DFT results

hexagonal Ti [P63/mmc, No. 194], Al_Ti at the (0001) I2 stacking fault by r2SCAN (remark: this method probably overstates the magnetism) -> nearest-neighbor distance of Al on the site nearest the fault plane 2.879 angstrom, d_NN(Al) far from the fault 2.848 angstrom, defect relaxation volume away from the fault, in the bulk-like region -2.4 Å^3